[CCSD(T) with measured sublimation enthalpies] PtF₆(g) + Al(CH₃)₃(g) → Pt(s) + AlF₃(g) + 3 CH₃F(g): reaction enthalpy at 298 K = -13.73 eV
[ωB97M(2) with measured sublimation enthalpies] reaction NiCp2(g) + 10 HCOOH(g) → Ni(s) + 20 CO(g) + 15 H2(g) (remark: the same calculation in ωB97M-V missed its lab check): reaction enthalpy at 298 K = 13.95 eV
[CCSD(T) with measured sublimation enthalpies] reaction Ru(acac)2(CO)2(g) + 5 O2(g) → Ru(s) + 4 CO2(g) + 8 CO(g) + 7 H2(g), acac: acetylacetonate: reaction enthalpy at 298 K = -14.20 eV
[CCSD(T) with measured sublimation enthalpies] reaction WH2Cp2(g) + 10 HCOOH(g) → W(s) + 20 CO(g) + 16 H2(g): reaction enthalpy at 298 K = 13.00 eV
[ωB97M-V with measured sublimation enthalpies and rev-vdW-DF2's formation energy of the solid] the reaction Co(CO)3(NO)(g) + 2 SiH4(g) → CoSi2(s) + 3 CO(g) + 3 H2(g) + 1/2 N2(g) + H2O(g) (remark: this method missed its lab check): reaction enthalpy at 298 K = -4.65 eV
[ωB97M(2) with measured sublimation enthalpies] reaction MoCp2Cl2(g) + 2 AlH3(N(CH3)3)(g) → Mo(s) + 2 AlCl(g) + 2 N(CH3)3(g) + 5/2 CH2CHCCH(g) + 3 H2(g) (remark: the same calculation in ωB97M-V missed its lab check): reaction enthalpy at 298 K = 7.18 eV
[CCSD(T) with measured sublimation enthalpies] reaction Ir(C2H4)2(acac)(g) + 9/4 CH3OH(g) → Ir(s) + 2 CH2CO(g) + 9/4 CO(g) + 5 CH4(g), acac: acetylacetonate: reaction enthalpy at 298 K = -0.13 eV
[ωB97M-V with measured sublimation enthalpies] the reaction Rh(hfac)(CO)2(g) + 1/2 CH3OH(g) → Rh(s) + 1/2 Hhfac(g) + CF3CHO(g) + 1/4 C2H4(g) + 5/2 CO(g), Hhfac: hexafluoroacetylacetone (enol), hfac: hexafluoroacetylacetonate (remark: this method missed its lab check): reaction enthalpy at 298 K = 1.03 eV